Within SCAN, HfZr2PtSe8 (P2/m) (remark: doubtful: it includes the strain energy of another functional's geometry) is found to have a formation energy per atom of -1.2 eV per atom.
the gold zirconium phosphide AuZrP2 (P4/nmm, No. 129) (on the lattice of CuZrP2) was studied in SCAN, where its DOS within ~0.2 eV of EF equals 0.314 states/eV per atom.
intermetallic ScTiCu (P4/nmm, No. 129) was studied in PET-OMat-S (machine-learned potential), where its volume equals 17 Å^3/atom.
Within r²SCAN, intermetallic MnAl2Ga (P6_3/mmc, No. 194) (spins parallel) is found to have a magnetic moment per atom of 0.4 μB per atom.
Within mBJ, CO (Pnma) (at 0.5 GPa) (remark: doubtful) is found to have a direction-averaged hole mass mh (harmonic mean) of 7.833 m_e.
Within WC, Hf2RuAl3 (P63/mmc) (+3.6% uniaxial strain along [11-20]) is found to have a DOS within ~0.4 eV of EF of 0.765 states/eV per atom.
Within SCAN+rVV10, Fe5CoPd4 (Cmmm) is found to have a magnetic moment per atom of 1.8 μB per atom.
C10H6O6 (C2/c) was studied in r2SCAN+D3(BJ) (remark: doubtful), where its direction-averaged hole mass mh (harmonic mean) equals 3.421 m_e.